DFT results

With LDA, we obtain for Mo substituting for Ta in TaNb2N3 (P-6m2) (1 in 4) (remark: doubtful: it includes the strain energy of another functional's geometry) a substitutional energy of 1.3 eV.